Calculated properties

formula	symmetry	case	functional	remark	result
reaction of [Ga(C₃H₄N₂)₂(H₂O)₄]³⁺ with C₃H₄N₂ in water to yield [Ga(C₃H₄N₂)₃(H₂O)₃]³⁺ and H₂O	-	ligand, in any protonation state: imidazole	ωB97M-V/SMD//B3LYP-D4 with 12 explicit outer waters	this method missed its lab check; the method's mean absolute error on like measurements is 2.5 log units	log₁₀ K_bind (25 °C) 4.3; standard Gibbs energy of reaction (Δ_rG°) at 25 °C -24.6 kJ mol⁻¹
ferroelectric Pca2_1 Hf₀.₅Zr₀.₅O₂(001) film sandwiched between Ta-terminated TaN(111) electrodes under short-circuit conditions	-	8 cation planes thick, ordered alloy, rock-salt TaN strained to fit the film, abrupt single-domain model, polarization counted from cubic fluorite, with 1/2 H added for each outermost cation at its top interface, polarized toward the top interface, at the interface that the polarization points toward	r2SCAN+rVV10	not checked against measurements; an electrode reconstructed	d_int (last cation plane of the film to first plane of the electrode) 2.73 Å; intralayer buckling of the electrode's 1st layer 0.47 Å; electrode Bader charge (half nearest the interface) 3.05 e/nm²; mean H Bader charge (outermost H sites of the film) -0.64 e; mean O Bader charge (outermost O sites of the film) -1.31 e; maximum H–cation rumpling at the film's termination (positive for H outward) 1.02 Å
reaction Cu(dmap)2* → Cu(dmap)* + dmap* on Al-terminated θ-CuAl2(001) precovered with 10.9 O per nm²	-	1.83 nm² cell, dmap: 1-dimethylamino-2-propoxide	rev-vdW-DF2	this method missed its lab check on clean surfaces' barriers; the surface itself rearranges; the layer rearranges into a lower form than its reference; the layer has a lower arrangement that the search missed; the layer rearranges into a higher form than its reference, and a lower one may exist	reverse activation energy relative to the separately adsorbed products 2.81 eV
amorphous In-Ga-Zn-O (In:Ga:Zn = 3:2:1)	-	O atom (bonded to 2 In, 1 Ga and 1 Zn; 3.30 Å from the defect) at an O vacancy (charge 0; the missing O was bonded to 1 In, 1 Ga and 1 Zn; nearest metals In at 1.8 Å, Ga at 2.5 Å, Zn at 2.6 Å, Zn at 2.7 Å and In at 3.3 Å)	LAK on r2SCAN geometries	such values missed their lab check; a learned potential made the glass; it may ionize in a larger cell	¹⁷O quadrupolar coupling constant C_Q -2.46 MHz
Ge-doped MgZnO₂ (Pmc2₁) with 3.12% of the Mg sites replaced by Ge (6.6×10²⁰ cm⁻³)	-	ordered alloy, periodic array of neutral dopants, at the undoped r2SCAN lattice, no spin-orbit coupling	LAK on r2SCAN geometries	not checked against measurements; other states lie between the host-like edges	computed dopant-induced band-gap change ΔE_g between host-derived band edges 0.237 eV
reaction Pt(CH3)2(cod)(g) + 10 (CH3)2NNH2(g) → Pt(s) + 10 CH3NCH2(g) + 10 HCN(g) + 19 H2(g)	-	cod: 1,5-cyclooctadiene	rev-vdW-DF2	this method missed its lab check, putting depositions too far uphill	ΔE_elec of reaction 19.34 eV; ΔG_rxn (200 °C, each gas at 1 bar) -5.30 eV; ΔG_rxn (300 °C, each gas at 1 bar) -9.32 eV; ΔG_rxn (400 °C, each gas at 1 bar) -13.41 eV
β-Si₃N₄(0001) with 6.0 × 10¹⁴ NH₂/cm² and 6.0 × 10¹⁴ NH/cm²	-	etch step (*N)2(*NH)SiH + H2O(g) → (*N)2SiH(OH)···*NH2 (H2O adding across the Si-N back bond (to *NH)), 1.50 nm² cell	r2SCAN+rVV10	-	zero-point contribution to the activation barrier measured from the adsorbed reactant -0.10 eV; ΔZPE for reactant adsorption 0.11 eV
amorphous In-Ga-Zn-O (In:Ga:Zn = 2:3:1)	-	O atom (neighbours Ga at 1.95 Å (which has 4 O), In at 2.09 Å (4 O), In at 2.26 Å (5 O), In at 2.43 Å (6 O); 2.96 Å from the defect) at an O vacancy holding one H (charge +1; as H on metal; the missing O was bonded to 2 In and 2 Ga; nearest metals Ga at 1.9 Å, In at 2.3 Å, Ga at 2.5 Å, In at 2.8 Å and Ga at 3.6 Å)	DFT-r2SCAN	such values missed their lab check; a learned potential made the glass	¹⁷O quadrupolar coupling constant C_Q 3.29 MHz; quadrupolar asymmetry parameter η_Q 0.65
an α-In2Se3-type monolayer of Al2O3	-	uniform polarization reversal at fixed lattice	r2SCAN+rVV10	not checked against measurements	energy barrier for polarization switching 96.14 meV per 5-atom cell
orthorhombic Hf0.5Zr0.5O2 between TiN(111) electrodes with 5.6 more O per nm²	-	Ti atom (bonded to 1 C at 2.09 Å and 5 N at 2.10 to 2.17 Å; bonded to the added C; 2.3 Å into the electrode from the electrode's outer plane that the polarization points towards) at C on N's site (1.1 Å into the electrode from the electrode's outer plane that the polarization points towards) in a stack	PBEsol ΔSCF on r2SCAN geometries	atoms' shifts narrowly missed their lab check; one small model of the interface; the oxide has a head-to-head domain wall	Ti 2p chemical shift relative to the same atom in the absence of the defect -0.10 eV; ΔE_B^initial(Ti 2p) vs. the same atom without the defect -0.17 eV; final-state (screening) contribution to the Ti 2p binding energy shift relative to the same atom in the defect-free structure 0.07 eV
polar orthorhombic HfO₂	Pca2₁, #29	pair made of silicon on the hafnium site and zirconium on the hafnium site, charge -1, C1 symmetry, atom: the defect's Si, with 3 O as neighbours	DFT-r2SCAN	-	Einstein frequency along the stiffest axis (all other atoms fixed) 542 1/cm; Einstein-oscillator wavenumber ν̃_E for one atom vibrating along its second-stiffest axis in an otherwise rigid lattice 493 1/cm; single-atom vibrational frequency in the softest direction with all other atoms frozen 421 1/cm
gaseous SiF3(OAc)	-	name: (acetato)trifluorosilane	CCSD(T)//ωB97X-D3(BJ)	not checked against measurements	vertical ionization potential 11.51 eV; AIE 10.85 eV; EA (adiabatic) 0.32 eV; anion vertical detachment energy 2.33 eV
alpha-cristobalite SiO₂ (101) surface carrying 4.9 × 10¹⁴ single silanols/cm²	-	band of the Si-O stretch of OH bonded to Al and Si (one mode per cell) at the reacting site before the step Al-O-H* + HfCl4 → Al-O-HfCl3* + HCl (earlier: AlMe3 monomer binds at O-H and loses Me as CH4, then H2O replaces the grafted group's Me with OH, releasing CH4 (twice)), 1.6 nm² cell	DFT-PBEsol	-	mean bond length ⟨r⟩ of the stretching bonds 1.698 Å
Mo	Im3̄m, #229	ordered alloy with S on 1 of 16 Mo sites, neutral Mo15S cell of symmetry P4mm, in tension along [100], other stresses relaxed	DFT-r2SCAN	the cell distorts with no load, and only one orientation of that was followed	deformation energy ΔE at 1% strain in tension 1.4 meV atom⁻¹; deformation energy ΔE at 2.5% strain in tension 8.8 meV atom⁻¹; deformation energy ΔE at 5% strain in tension 33.5 meV atom⁻¹; deformation energy ΔE at 7.5% strain in tension 70.4 meV atom⁻¹; deformation energy ΔE at 10% strain in tension 114.7 meV atom⁻¹; deformation energy ΔE at 12.5% strain in tension 161.9 meV atom⁻¹
the reaction W(CH3)6* → W(CH2)(CH3)5* + H* on Si-terminated tetragonal WSi2(112) precovered with 7.2 H per nm²	-	1.24 nm² cell	r2SCAN+rVV10//rev-vdW-DF2	the same calculation in rev-vdW-DF2 missed its lab check on clean surfaces' barriers; any barrier to entering the layer is left out; only an estimate, as no saddle converged	TS energy vs. gas-phase reactant 0.05 eV
polar o-ZrO₂ co-doped on the cation sublattice with Ge (3.12%) and Sn (3.12%)	-	stress-free, one quasi-random Zr30GeSnO64 cell, uniform polarization reversal with the polar and spacer layers swapping roles	DFT (LDA)	not checked against measurements	polarisation switching barrier 25.0 meV per formula unit; reaction energy of polarization switching, E_final − E_initial, without dopant rearrangement 0.8 meV per formula unit; half of the polarisation reversal 2P_s along the c-axis 51.3 μC/cm2
Cl/Si₀.₅Ge₀.₅(100)-(2×1) with two Cl per dimer, one on each atom	-	Hf atom (bonded to 4 N, and to Cl of the surface) of intact adsorbed Hf(NMe2)4, coverage 0.82 per nm²	r2SCAN on r2SCAN+rVV10 geometries	one random arrangement of the alloy; at best metastable, as a reacted form is lower	Bader effective charge of hafnium in the ground state 2.32 e; final-state partial charge on Hf from Bader analysis, including the charge of the core hole 2.30 e; extra electrons in the adsorbate's Bader volumes with the core hole relative to the ground state (overestimate of charge transfer) 0.20
gaseous Sn(OMe)3	-	name: trimethoxotin	binary-encounter-Bethe (BEB) theory on G0W0 levels//ωB97X-D3(BJ)	this method missed its lab check	peak value of the total electron ionisation cross-section Q_ion 18.7 Å²
Cl-covered GaN(101̄0) at a coverage of 8.1 Cl atoms/nm², starting from the clean surface	-	0.99 nm² cell	r2SCAN+rVV10	a rebuilt layer, which a real surface needn't reach	number of cleaved back bonds in the supercell 9
hexagonal La₂O₃	-	scandium on the lanthanum site, charge 0, atom: O with 5 La at 2.51 to 2.75 Å and 1 Sc at 3.23 Å, 3.2 Å from the defect	DFT-r2SCAN	-	ground-state partial charge on oxygen from Bader analysis -1.43 e; defect-induced change in the Bader charge on oxygen 0.01 e
clean silver (111) surface	-	ordered monolayer of the amine C12H27N (R-NH2 → RNH2*, R = dodecyl)	r2SCAN+rVV10 on rev-vdW-DF2 geometries	not checked against measurements; a small difference, which magnifies errors	ΔE per added molecule (3.97 → 4.63 molecules/nm², ΔE < 0 favorable) -1.2 eV
the reaction Si3H8* → SiH3SiH2SiH2* + H* on Si-terminated C54-TiSi2(111) precovered with 15.4 F per nm²	-	1.36 nm² cell	r2SCAN+rVV10//rev-vdW-DF2	the same calculation in rev-vdW-DF2 missed its lab check on clean surfaces' barriers; the layer has a lower arrangement that the search missed; the surface itself rearranges; counts from the reactant's rearranged layer; may include a further rebuilding of the surface	TS energy vs. gas-phase reactant 1.15 eV
H-terminated Ge(100)-(2×1) (one H per dimer atom)	-	surface Ge atom (bonded to H and 2 Ge, and to C of the adsorbate; 0.1 Å above the adsorbate-free surface's top heavy atom) beside reacted InMe3 (split into C2H6In (on Ge) and CH3 (on Ge)), coverage 0.78 per nm²	r2SCAN on r2SCAN+rVV10 geometries	other products may be lower	Bader effective charge of germanium in the ground state 0.67 e; final-state partial charge on Ge from Bader analysis, including the charge of the core hole 0.44 e
layered hexagonal (held flat) ZnO with Ca on 8.33% of the cation sites	-	clamped to the wurtzite phase's (0001) plane at -1% biaxial strain, one quasi-random Zn44Ca4O48 cell	r2SCAN+rVV10	not checked against measurements	a lattice parameter 3.238 Å; c-axis length 4.752 Å
SiHCl₃* dissociating into SiHCl₂* and Cl* on Ru/Si-terminated RuSi (CsCl type) (110) precovered with 6.2 CO per square nanometre	-	0.97 nm² cell	r2SCAN+rVV10//rev-vdW-DF2	the same calculation in rev-vdW-DF2 missed its lab check on clean surfaces' barriers; DFT didn't follow the whole path; the clean surface's value is doubtful	transition-state energy relative to that on the clean surface, both referenced to the gas phase 0.45 eV
Ga vacancy near the interface between SiO₂ and GaN(11̄00)	-	6.2 Å into the GaN from interface 2, at a site bonded to 4 N	DFT-r2SCAN	one site in one model; the same calculation in HSE06 missed its lab check	energy of the 0/-1 transition level relative to the valence-band edge of GaN 0.97 eV; energy of the -1/-2 transition level relative to the valence-band edge of GaN 1.46 eV; energy of the -2/-3 transition level relative to the valence-band edge of GaN 1.93 eV
cubic Ir	Fm3̄m, #225	cleavage through a sheet of Pd on Ir sites in the (111) plane, 3.91 Pd per nm² or 1 per 4 primitive cells of the plane, neutral cell, cut between atomic planes 2.22 Å apart	r2SCAN+rVV10 on r2SCAN geometries	not checked against measurements	ideal work of separation to form two relaxed surfaces 5.54 J m⁻²
clean AlAs(001)-c(4×4)β	-	reaction GaCl3(g) → GaCl2* + Cl* (dissociative adsorption) at the two atoms of one dimer (bare As and bare As), the dimer is the middle one of its block, 1.28 nm² cell	rev-vdW-DF2//r2SCAN+rVV10	r2SCAN+rVV10 missed its lab check on barriers	reaction barrier with respect to the adsorbed initial state 1.48 eV; ΔE‡ relative to separated reactants 0.63 eV; reverse barrier height 1.26 eV
2H-WSe2	P63/mmc	Cl on Se's site next to Ta on W's site, 2H polytype, at the measured lattice, charge 0, Cs symmetry, atom: the defect's Cl, with 2 W and 1 Ta as neighbours	RPBE	-	Einstein frequency along the stiffest axis (all other atoms fixed) 274 1/cm
bare SrO-terminated tetragonal SrTiO₃(001) after adsorption of 5.0 HBr per nm²	-	reaction HBr(g) → HBr(surface, split or whole), 1.21 nm² cell	rev-vdW-DF2//r2SCAN+rVV10	not checked against measurements; a rebuilt layer, which a real surface needn't reach	integral reaction energy at this coverage, averaged from zero coverage -2.06 eV; mean ΔE_rxn from 2.5 nm⁻² up to this coverage -1.78 eV
the reaction 1/2 [CoCl2]2(g) + 1/3 B2H6(g) → Co(s) + 2/3 BCl3(g) + H2(g)	-	-	r2SCAN+rVV10//rev-vdW-DF2	this method missed its lab check, putting depositions too far uphill	ΔE_elec of reaction -1.09 eV; ΔG_rxn (200 °C, each gas at 1 bar) -1.48 eV; ΔG_rxn (300 °C, each gas at 1 bar) -1.54 eV; ΔG_rxn (400 °C, each gas at 1 bar) -1.60 eV
bimolecular gas-phase exchange Pt(CH₃)₂(CO)₂ + SiCl(CH₃)₃ → Pt(CH₃)Cl(CO)₂ + Si(CH₃)₄	-	-	ωB97X-D3(BJ)	-	Pt–C interatomic distance for the bond that reacts in the first reactant 2.09 Å; Pt–C Mayer bond order in the first reactant (reacting bond) 0.88; Hirshfeld charge of Pt in the first reactant 0.27 e; R_Si–Cl (reacting bond in reactant 2) 2.08 Å; second-reactant Mayer bond order for the Si–Cl bond that undergoes reaction 1.09; Hirshfeld charge at the Si center of the second reactant 0.39 e